an isolated pair of neutral Mg and Cd atoms (lowest electronic state found, relative to the separate atoms) was studied in scalar-relativistic MP2 (remark: not checked against measurements), where its interaction energy (0.2 Å apart) equals 10396.7 eV, its interaction energy (0.25 Å apart) equals 6386.4 eV, its interaction energy (0.3 Å apart) equals 4210.6 eV, its interaction energy (0.35 Å apart) equals 2939.9 eV, its interaction energy (0.4 Å apart) equals 2102.5 eV and its interaction energy (0.45 Å apart) equals 1514.3 eV.
Within scalar-relativistic r²SCAN, a neutral Rb atom interacting with a neutral Tc atom in vacuum (ΔE = E_pair − ΣE_atom, lowest electronic state identified) (remark: not checked against measurements) is found to have an interaction energy (0.8 Å apart) of 486.4 eV and an interaction energy (0.9 Å apart) of 307.5 eV.